Electrons in Mg2TiSnO6 (space group R3) was studied in r2SCAN + spin-orbit coupling, where its maximum power factor per unit relaxation time (PF/τ) at 300 K equals 15 ×10¹⁰ W/(m K² s), its maximum power factor per unit relaxation time (PF/τ) at 600 K equals 27 ×10¹⁰ W/(m K² s) and its maximum power factor per unit relaxation time (PF/τ) at 900 K equals 28 ×10¹⁰ W/(m K² s).
C14 Os2Ce was studied in PBEsol + spin-orbit coupling, where its λep equals 0.61, its Σλ_ν/λ for the three lowest phonon branches (ν = 1–3) equals 25 %, its superconducting critical temperature Tc equals 1.6 K, its anisotropic Tc equals 1.5 K, its Tc^McMillan equals 1.8 K and its Tc (Allen-Dynes) equals 1.8 K. Experiment gives Os2Ce (P63/mmc) a superconducting temperature of 1.1 K (C14, ac susceptibility).